First-principles data

Crystal & Symmetry & System & Functional & Remark & Workfunction [eV] \\
\hline
Ru4Ir4Co & - & (100) film, about 8 Å thick (on the ordered crystal's own axes), with Rh for the outermost Ir & DFT-LDA & doubtful & 4.48 \\
GaPdMg & #62 & (010)-oriented surface, 8.3 Å thick layer & GAM & - & 3.97 \\
NiLu & #62 & (010)-oriented surface, 6.0 Å thick layer & r2SCAN+rVV10 & - & 3.81 \\
W$_{3}$V$_{4}$ & #139 & (001)-oriented surface, 10.6 Å thick layer & optB88-vdW & - & 3.74 \\